Calculated properties

We ran r2SCAN on Na3FeF6 in P21/c and found that its lattice constant a is 5.452 Å, its lattice constant b is 5.724 Å and its lattice constant c is 9.543 Å.
We ran r2SCAN on tungsten replacing molybdenum (W_Mo) in wurtzite-derived Zn3MoN4 (1 in 4) and found that its calculated widest gap near the Fermi level is 2.492 eV and its calculated gap between filled and empty levels is 2.492 eV.
When a neutral gallium-on-zinc antisite (Ga_Zn) (site 3 of 3) in Sr2Zn4Ga3Ge in C222 (30-atom cell, from the pure elements) is calculated with r2SCAN, the formation energy is -0.20 eV.
We ran SevenNet-0 (machine-learned potential) on Ag3TeS3F in R3m (remark: doubtful: it relaxed to a cell whose proportions differ from the given one's by over 8%) and found that its volume is 23.8 Å³/atom.
When a neutral germanium vacancy defect (Vac_Ge) in Sc2RhGeSi in C2/m (30-atom cell) is calculated with r2SCAN+SOC, the density of states within about 0.4 eV of the Fermi level is 0.601 states/eV per atom.
We ran PET-OMat-S (machine-learned potential) on Sr3Au6Zn3Al2Ga in F222 and found that its formation energy is -0.59 eV/atom.
We ran HISS on a (11-20)-oriented slab of CaNbB4 (about 8 Å thick) and found that its calculated band gap is 0.00 eV.
When germanium replacing vanadium (Ge_V) in B2 VRu in Pm-3m (25% Ge) is calculated with PBEsol+DMFT, the largest lasting moment of a d shell in the paramagnet is 0.516 μB and the largest instantaneous moment of a d shell is 1.891 μB.
When a neutral platinum self-interstitial (Pt_i) in Mg3Pt3Al2 in P6_3/mcm (32-atom cell) is calculated with r2SCAN+rVV10, the density of states within about 0.4 eV of the Fermi level is 0.332 states/eV per atom.
When a (110)-oriented surface of Nb2MoCo in Fm-3m (8.8 Å film) is calculated with PBEsol, the surface energy is 2.56 J/m2.
We ran PBEsol+DMFT on cobalt replacing copper (Co_Cu) (site 2 of 2) in Cu2ZnGeTe4 in I-4 (1 in 10) and found that its largest lasting moment of a d shell in the paramagnet is 1.910 μB and its largest instantaneous moment of a d shell is 2.000 μB.
We ran r2SCAN+SOC on Ca3Mg3Pd5AuGa6 in P31m (middle pair) and found that its density of states within about 0.4 eV of the Fermi level is 0.380 states/eV per atom.
We ran PET-MAD-S 1.6 (machine-learned potential) on a sheet of NbPtSeSTe2 and found that its energy of mixing from NbPtSe2Te2 and NbPtS2Te2 as such sheets is 2.645 meV/atom.
When a (11-20)-oriented surface of LaSc2NO2 in P-3m1 (9.7 Å film) is calculated with r2SCAN, the work function is 2.52 eV.
When Hf3ZrTi2S4Se8 in P1 is calculated with r2SCAN+D3(BJ), the energy of mixing from Hf2TiS2Se4 and Zr2TiS2Se4 in the C2/m structure is 0.111 meV/atom.
When silver replacing rhodium (Ag_Rh) in MnFeRh4Al2 in P4/mmm (1 in 16) is calculated with PBEsol, the density of states within about 0.4 eV of the Fermi level is 0.511 states/eV per atom, the spin polarisation near the Fermi level is -20.30 %, the net spin moment of the cell is 34.06 μB and the largest spin moment on one atom is 3.639 μB.